Calculated properties

At the r²SCAN-D4//ωB97X-D3(BJ) level, gaseous Mo(iPr)F5 (name: pentafluoro(isopropyl)molybdenum) (remark: not checked against measurements) shows an ionisation energy (vertical) of 10.14 eV, an EA_v of 2.36 eV, an adiabatic EA of 2.98 eV and an anion VDE of 3.43 eV.

According to r²SCAN with half a core hole, an O atom (neighbours Zn at 1.87 Å (which has 3 O), Zn at 1.95 Å (4 O), Ga at 2.04 Å (3 O); 2.96 Å from the defect) at an O vacancy (charge 0; the missing O was bonded to 1 In and 2 Ga; nearest metals Ga at 1.5 Å, In at 1.9 Å, Ga at 2.7 Å, Zn at 3.2 Å and Zn at 3.3 Å) in InGaZnO₄ in a low-density amorphous state at 4.75 g/cm³ (broadened by 1 eV, energy scale aligned to the experimental peak of ZnO) (remark: such values missed their lab check; a learned potential made the glass) has an O K-edge onset energy (σ = 0.25 Mb) of 531.51 eV, a spectral centroid Ec of the oxygen K-edge absorption in the range 528 to 548 eV of 538.60 eV, a position of the 1st of 5 absorption peaks at the O K edge of 533.2 eV, a hν at the 2nd of 5 O K-edge absorption maxima of 536.6 eV, an O K-edge XAS peak energy E_peak (3rd of 5) of 538.9 eV and a location of the 4th of 5 maxima in the O K-edge absorption cross-section of 544.3 eV.

According to rev-vdW-DF2//r²SCAN+rVV10, the reaction O-H* + SiMe3(NMe2) → O-SiMe3* + HNMe2 (SiMe3(NMe2) = (dimethylamino)trimethylsilane) on dehydrated surface of amorphous SiO₂ bearing strained, exposed Si centers and 1.4 free OH groups per square nanometer (surface cell area 1.45 nm²) (remark: r2SCAN+rVV10 missed its lab check on barriers; one patch of a glass that a learned potential made; the slab has a lower form) has an ETS − EIS, with the adsorbed state as initial state (IS) of 1.29 eV and an ETS relative to the separated reactants of -0.42 eV.

At the transition-state theory on r²SCAN+rVV10 level, the reaction O-[C3H9Si]* + HfCl4 → O-HfCl3* + [C3H9Si]Cl at a full inhibitor layer of (dimethylamino)trimethylsilane (bound by SiMe3(NMe2) + H* → SiC3H9* + C2H7N; 2.7 per nm²) on a-Al₂O₃ with an OH site density of 7.2 sites/nm² (1.11 nm² surface unit cell, gas-phase pressure of 10 Pa) (remark: not checked against measurements; one patch of a glass that a learned potential made; the slab has a lower form; with estimated vibrations) shows a lg(r_net / s⁻¹) per site, competing pathways excluded, T = 150 °C of -7.3, a lg(r_net / s⁻¹) per site, competing pathways excluded, T = 250 °C of -6.2 and a lg(r_net / s⁻¹) per site, competing pathways excluded, T = 350 °C of -5.5.

At the DFT (PBEsol) level, the band of the Si-H stretch of SiH bonded to three Si (one mode per cell) at the reacting site after the step Si2H6(g) → Si2H5* + H* (at the two atoms of one dimer (bare Si and bare Si)) on bare Si(001) slab with the (2×1) reconstruction (2.4 nm² surface cell) (remark: not checked against measurements; the product may have lower forms) shows an infrared intensity per cell for polarization perpendicular to the surface of 7.4 km/mol.

According to DFT (PBEsol), Ag migration by the interstitial mechanism in wurtzite GaN (P63mc) (path: the lowest for long-range travel within one plane, charge +1) (remark: a rival form or path lies close; not checked against measurements) has a lowest principal value of the elastic dipole difference, saddle point minus orientation-averaged ground state (positive = expansive) of -2.8 eV, an intermediate principal component of the activation elastic dipole, saddle point minus orientation-averaged ground state (positive if it expands the crystal) of 1.0 eV and a ΔP_max, largest principal elastic dipole of the transition state after subtracting the orientation-averaged ground-state dipole (positive for dilatation of the crystal) of 2.6 eV.

At the r²SCAN-D4//ωB97X-D3(BJ) level, the gas-phase dissociative electron attachment e⁻ + AlMe(OH)2 → AlMe(OH) + OH⁻ (remark: not checked against measurements) shows a minimum energy thermochemically required for the reaction at 0 K of 3.72 eV.

At the r²SCAN+rVV10 level, the 180° DW on (010) in o-HfO₂ (Pca21) (reversed tetragonal pattern, in-register polar layers, locally Pbca, under +1% biaxial strain across the polar axis) (remark: not checked against measurements) shows a theoretical Eg (of a single domain, on the supercell's k-mesh) of 5.0 eV, a theoretical Eg (with the walls, on the supercell's k-mesh) of 4.9 eV, a VBM shift relative to a single domain of -0.01 eV and a conduction band offset relative to a single domain of -0.11 eV.